Compound  Symmetry  System  Functional  Result
orthorhombic KICl2  Amm2, #38  -  r2SCAN  net magnetization 0.00 μB/atom
Pb2Pd(SeO3)2Cl2  P21/c  -  r2SCAN  E_form -1.04 eV per atom
tetragonal RbPb2F5  I4/mcm, #140  -  r²SCAN+rVV10  density ρ 6.77 g/cm³; E_compound − E_competing phases 62 meV/atom; E_coh 4.05 eV per atom
NaCuO2  C2/m  -  r²SCAN+rVV10  density ρ 4.43 g/cm³; E_compound − E_competing phases -87 meV/atom; E_coh 3.93 eV per atom
monoclinic Li4Ni3Fe4O11  C2/m, #12  -  r²SCAN+U  net magnetization 0.00 μB/atom
monoclinic Na4CuAgAs2  C2/m, #12  -  r2SCAN  density ρ 3.96 g/cm³; E_coh 2.57 eV per atom
rhombohedral Sr2BN2H  R-3m, #166  -  HSE06  calculated lowest direct bandgap 4.06 eV
rhombohedral NaSbF6  R-3, #148  -  r2SCAN  density ρ 3.54 g/cm³; E_compound − E_competing phases -193 meV/atom; E_coh 3.84 eV per atom
LuAlO3  Pnma  -  HSE06  calculated energy band gap 7.74 eV
cubic LiBeSb  F-43m, #216  -  r2SCAN  density ρ 4.16 g/cm³; E_compound − E_competing phases 100 meV/atom
T2-MgAl2C2  P-3m1  -  r2SCAN  calculated lowest direct bandgap 3.39 eV
monoclinic K2Fe6O9  C2, #5  -  r²SCAN+U  max. atomic moment 3.59 μB; μ0M 0.00 T; energy gain of the FM state over the most stable alternative spin configuration -244 meV per magnetic atom
orthorhombic CsP2ON3  Imma, #74  -  r²SCAN+rVV10  E_compound − E_competing phases 79 meV/atom
tetragonal Fe4BeB  P4/nbm, #125  transition: Curie  PBE linear response, Monte Carlo  Curie temperature from linear-response exchange parameters 862 K
Ti3Mn2Sn3  Cmcm  -  r2SCAN  V/N 18.3 Å³/atom
CrGeO4  I41md  -  HSE06  max. atomic moment 1.74 μB; μ0M 0.42 T; energy gain of the FM state over the most stable alternative spin configuration 12 meV per magnetic atom